Calculated properties

Q: What does r2SCAN+rVV10 give for Ga2Y5Sb2 (space group No. 64)?
A: The volume per atom is 27 A^3/atom.

Q: What does r2SCAN+D4 give for Ge2Te3 (space group No. 5)?
A: The volume per atom is 34 A^3/atom.